Formula  Symmetry  System  Functional  Remark  Result
La2MoO6  No. 14  -  DFT-r2SCAN  -  effective hole mass parallel to b 2.5 m_0; m_h* along c 5.2 m_0; hole effective mass along a* 11 m_0
RhPdZnIn  No. 47  -  DFT-r2SCAN  -  volume per atom 15.3 A^3/atom
K6SBr2Cl2  C2/m  -  r2SCAN+rVV10  -  K 3p orbital occupancy per atom 6.0; centre of gravity of the occupied K 3p states with respect to the top of the valence band -13.44 eV; S 3p orbital occupancy per atom 5.5; centre of gravity of the occupied S 3p states with respect to the top of the valence band -0.09 eV; Br 4p orbital occupancy per atom 5.8; centre of gravity of the occupied Br 4p states with respect to the top of the valence band -2.63 eV
orthorhombic perovskite calcium zirconium sulfide  -  -  r2SCAN shifted to the HSE06 gap  -  refractive index along the a axis at 589 nm 3.43; n (E ∥ b, λ = 589 nm) 3.28; refractive index at 589 nm for light polarized along c 3.32
La2IrAgAl  P21/m  193Ir Mössbauer spectrum  DFT-r2SCAN  -  Ir isomer shift δ (vs. Ir metal) 2.16 mm/s
Ba5SnBi2  No. 62  -  r2SCAN+rVV10  -  stiffness matrix element C11 30.6 GPa; stiffness matrix element C12 14.6 GPa; stiffness matrix element C13 9.9 GPa; stiffness matrix element C22 47.3 GPa; stiffness matrix element C23 23.2 GPa; stiffness matrix element C33 39.1 GPa
Y4CuAl  No. 15  -  DFT-r2SCAN  -  Weiss temperature 97 K
La20Co8C12Te7  Fm-3m  -  DFT-r2SCAN  -  max. atomic-sphere spin moment m_s 0.20 μ_B
Hf2Ir5Sn  No. 55  -  DFT-r2SCAN  -  density of states at the Fermi energy 0.34 per eV per atom
Li2IrPtCd2In2  No. 115  -  DFT-r2SCAN  -  density of states at the Fermi energy 0.32 per eV per atom
RhPt4In  No. 12  -  DFT-r2SCAN  -  stiffness matrix element C11 331 GPa; stiffness matrix element C12 208 GPa; stiffness matrix element C13 168 GPa; stiffness matrix element C22 309 GPa; stiffness matrix element C23 187 GPa; stiffness matrix element C33 336 GPa
Sr2NpHfO6  C2/m  -  DFT-r2SCAN  -  heat of formation -3.52 eV atom⁻¹
CaWO4 (calcium tungstate)  No. 36  -  DFT-r2SCAN  -  W 5d orbital occupancy per atom 3.0; centre of gravity of the occupied W 5d states with respect to the top of the valence band -4.30 eV; O 2p orbital occupancy per atom 5.0; centre of gravity of the occupied O 2p states with respect to the top of the valence band -2.31 eV
Y4NiRu3  I4/mmm  -  DFT-r2SCAN  -  local magnetic moment on Y -0.03 μ_B; local magnetic moment on Ni 0.46 μ_B
Sr2NpPuN4  No. 10  -  DFT-HSE06  -  calculated lowest direct bandgap 0.79 eV
C5H12Br3Cu2N  P-1  -  r2SCAN+rVV10  -  band-gap shift per unit pressure 97.0 meV/GPa; calculated hydrostatic deformation potential of the gap (dE_g/dlnV) -1.45 eV; calculated change in the smallest direct energy gap per unit volumetric strain -1.45 eV; inverse volume compressibility 14.9 GPa
Mg8Ag2In  C2/m  -  DFT-r2SCAN  -  imaginary part of the interband dielectric function at 0.5 eV 140; imaginary part of the interband dielectric function at 0.75 eV 83; imaginary part of the interband dielectric function at 1 eV 53; imaginary part of the interband dielectric function at 1.25 eV 39; imaginary part of the interband dielectric function at 1.5 eV 27; imaginary part of the interband dielectric function at 2 eV 15
La2IrAgZn4  No. 38  -  DFT-r2SCAN  elastically unstable  stiffness matrix element C11 89.4 GPa; stiffness matrix element C12 82.4 GPa; stiffness matrix element C13 42.4 GPa; stiffness matrix element C22 130 GPa; stiffness matrix element C23 62.8 GPa; stiffness matrix element C33 134 GPa
Pt6Cu5Au  No. 71  -  DFT-r2SCAN  -  Pt 5d partial density of states at the Fermi level per eV per Pt atom 0.93; Cu 3d partial density of states at the Fermi level per eV per Cu atom 0.44; Au 5d partial density of states at the Fermi level per eV per Au atom 0.47
TlCu2OsCl8  No. 2  -  r2SCAN+U+rVV10  -  volume per atom 24.2 A^3/atom
SrTeSe3  No. 62  -  r2SCAN + SOC  -  VB spin splitting 0.00 meV; linear-in-k valence-band spin-splitting parameter 0.00 eV Å; energy separation of the spin-split conduction bands 0.00 meV; conduction-band spin-splitting coefficient α 0.00 eV Å
KCaCdBr5  No. 15  -  r2SCAN+rVV10 shifted to the HSE06 gap  -  RI (long-wavelength limit) 1.75; high-frequency relative permittivity 3.06; RI at 589 nm 1.79; long-wavelength birefringence 0.033; 589 nm birefringence 0.037; Abbe number (ν_d) 29
C6H8Li2O4  No. 2  -  r2SCAN+rVV10  -  m_e* (3° from [100]) 7.1 m_0; effective electron mass at 8° to the ab-plane normal 33 m_0
In2GaPuBr6  No. 146  -  r2SCAN+rVV10  -  minimum plutonium–bromine bond distance d_min 2.87 angstrom; minimum gallium–bromine bond distance d_min 3.04 angstrom; minimum indium–bromine bond distance d_min 3.27 angstrom